Compound & Symmetry & Theory & Remark & Enthalpy of formation [eV/atom] \\
\hline
Ca₂IrZnO₆ & No. 146 & GGA-PBEsol & - & -1.85 \\
LaY₅As₆ & No. 12 & PET-MAD-S 1.6 (machine-learned potential) & - & -1.82 \\
NiCu₇ & No. 139 & optB86b-vdW & - & 0.00 \\
Hf₅MoCo₄ & No. 123 & MS-PBEl & doubtful: it includes the strain energy of another functional's geometry & -0.41 \\
PbAl₂S₄ & No. 97 & r²SCAN & - & -1.12 \\
Mg₃Cu₄In & No. 139 & r²SCAN+SOC & - & -0.08 \\
Ru2RhAl3 & P4/mmm & GGA-PBEsol & - & -0.81 \\
W3VCrN5 & R3m & HSE & not the ground state & -0.29 \\